DFT results

## RbScPBr (space group R3m)
GGA-PBE results
isotropic shear modulus μ (Hill approximation): 16.57 GPa
isotropic Young's modulus in the Voigt–Reuss–Hill (VRH) scheme: 42.50 GPa
C11: 56.94 GPa
C12: 24.85 GPa
C13: 17.19 GPa

## Y2Sc2InN5 (space group P1), P1 ordered phase, 63% dissimilar pairs
GGA-PBEsol results
me*: 0.34 m₀

## MnCoAgSn (space group F-43m), uniaxial strain ε = -1.6% along [111]
LDA results
calculated electronic band gap: 0.00 eV

## Ho4Fe4Si7 (space group I4/mmm)
GGA-PBE results
formation energy per atom: -0.61 eV/atom

## Mg3CdZn2O6 (space group Cm), -1.2% biaxial strain in the (001) plane
GGA-PBEsol results
elastic strain energy: 2.172 meV atom⁻¹
avg. in-plane stress (+ = tension): -2.115 GPa

## alpha-scandium, under 6 GPa pressure
GGA-PBEsol results
change in cell volume: -8.633 %

## SbTaF8 (space group Cmmm)
RPBE results
remark: doubtful: it includes the strain energy of another functional's geometry
formation energy per atom: -2.57 eV/atom

## ordered W0.5Mo0.5O3 (space group P2_1/m), uniaxial strain ε = -1.5% along [001]
GGA-PBE results
elastic strain energy: 1.560 meV atom⁻¹
uniaxial stress (tension positive): -2.055 GPa

## Sb2SSeI2, sheet
HSE06@PBE results
calculated electronic band gap: 2.33 eV

## Sc3BN4 (space group I4/mmm)
r²SCAN results
cell volume per atom: 10.5 Å3/atom

## vacancy-ordered double perovskite cesium hexachloropalladate(IV)
GGA-PBE results
lowest Γ-point phonon frequency excluding acoustic modes (imaginary reported as negative): 44.07 cm-1
average high-frequency dielectric constant: 3.130
n_avg (long-wavelength limit, mean over directions): 1.769
linear birefringence (e-ray index minus o-ray index): 0.000

## IrPtGe2 (space group Pmn2_1), under 12 GPa pressure
TPSS results
near-Fermi-level density of states (DOS, window half-width ≈ 0.2 eV): 0.138 states/eV per atom